DFT results

Compound & System & Method & Remark & C_Q (e²qQ/h) of ¹⁷O [MHz] \\
\hline
amorphous InGaZnO4 (cooled at 270 K/ps) & O atom (bonded to 1 In, 2 Ga and 1 Zn; to 1 In and 2 Ga without the defect; 3.62 Å from the defect) at interstitial H (charge +1; as a hydroxyl; nearest metals Zn at 2.6 Å, Ga at 2.7 Å, In at 2.7 Å, Zn at 2.7 Å and Zn at 2.8 Å) & LAK on r2SCAN geometries & such values missed their lab check; a learned potential made the glass & -3.35 \\